- gas-phase reaction HfCp2Cl2 + Si(OH)3(Si(OH)3) → Hf(Si(OH)3)Cp2Cl + SiCl(OH)3, second reactant: a molecular model of an oxygen vacancy, which is an Si-Si bond; surface modeled: silica: transition-state theory with Eckart tunneling on r2SCAN-D4//ωB97X-D3(BJ) (remark: not checked against measurements; another of the model's groups binds in the highest saddle, which may lie too low) log10 of the high-pressure-limit rate constant (cm³ molecule⁻¹ s⁻¹) at 100 °C -33.8, log10 of the high-pressure-limit rate constant (cm³ molecule⁻¹ s⁻¹) at 200 °C -30.5, log10 of the high-pressure-limit rate constant (cm³ molecule⁻¹ s⁻¹) at 300 °C -28.3, log10 of the high-pressure-limit rate constant (cm³ molecule⁻¹ s⁻¹) at 400 °C -26.7